compound; symmetry; system; theory; remark; result; expt.
MgZnSi2O6; Cm; +1.5% biaxial strain in the (100) plane, other dimensions held; PBE0@PBE; -; calculated smallest direct gap 6.230 eV; -
PbSrTi2O6; P4/mmm; on the lattice of PbCaTi2O6; HSE06 hybrid DFT; -; calculated band gap 2.68 eV; Pb0.5Sr0.5TiO3 (alloy): optical gap 3.55 eV (film)
ordered CoGe0.25Si0.75; R3; -; DFT (PBEsol); -; volume 11.0 Å³ per atom; -
NaMnRhF6; P42nm; -; PBE+U; -; largest spin moment on one atom 4.660 μB; -
alumina (Al2O3); R3m; +1.6% [0001] uniaxial strain; PBE+D3; doubtful; "energy relative to the unstrained cell 2.613 meV/atom; uniaxial stress, positive in tension 5.646 GPa"; -
ordered Hf0.5Zr0.5O2; Pc; -; GW (G0W0 from PBE); -; calculated band gap 5.47 eV; -
CoSi; Fm-3m; -; r2SCAN meta-GGA; doubtful: it includes the strain energy of another functional's geometry; energy relative to the Pmmn structure 610.1 meV/atom; -
GeSc2Te4; -; 2D sheet; rev-vdW-DF2; doubtful; work function 5.05 eV; -
NdLa; R-3m; ε_biax = +1.5% in the (0001) plane, all other strains zero; DFT (PBE); -; "density of states within about 0.2 eV of the Fermi level 6.625 states/eV per atom; mean Fermi velocity 0.814 10⁵ m/s; spin polarisation near the Fermi level 78.14 %; largest spin moment on one atom 3.325 μB; energy relative to the unstrained cell 138.5 meV/atom; mean in-plane stress, positive in tension 1.051 GPa"; -
Ag2CuSn; P3m1; at 2.5 GPa; r2SCAN meta-GGA; doubtful: the k-mesh, or the interpolation on it, may be too coarse; "density of states within about 0.2 eV of the Fermi level 0.331 states/eV per atom; mean Fermi velocity 9.587 10⁵ m/s"; -
high-temperature clinoenstatite (magnesium metasilicate); C2/c; -; PET-OMat-S+D3(BJ) (machine-learned potential); -; energy relative to the C2/m structure -202.0 meV/atom; -
ordered Co2Hf0.5Zr0.5Si2; Cmmm; -; PET-OMat-S (machine-learned potential); -; bulk modulus 180 GPa; -
YIn3N4; Cmmm; -; MACE-MPA-0 (machine-learned potential); without LO-TO splitting; highest zone-center phonon 511 cm⁻¹; -
ordered GaP0.25As0.25Sb0.5; Pm; uniaxial [100] strain of +2.4%, laterally clamped; PBE+D3; -; "energy relative to the unstrained cell 4.210 meV/atom; uniaxial stress, positive in tension 2.115 GPa"; -
CsNC; Amm2; on the lattice of CsNO; DFT (PBEsol); -; calculated smallest direct gap 4.593 eV; -
AsGa2AlN4; P-4m2; 3 GPa; DFT (PBEsol); -; calculated band gap 0.00 eV; -